First-principles data

Q: What does r2SCAN+rVV10 give for magnesium chromate [Cmcm, #63]?
A: The work of adhesion to Au(111) by r2SCAN+rVV10 is 0.48 J/m², the energy of the interface with Au(111) by r2SCAN+rVV10 is 1.42 J/m² and the wetting ratio with Au(111) by r2SCAN+rVV10 is 0.20.

Task: estimate the r2SCAN+rVV10 result for HfK$_{2}$O$_{3}$ [Pnma, #62] (partner: Au(111)).
Answer: work of adhesion to Au(111) by r2SCAN+rVV10 0.38 J/m², wetting ratio with Au(111) by r2SCAN+rVV10 0.16 and energy of the interface with Au(111) by r2SCAN+rVV10 1.35 J/m²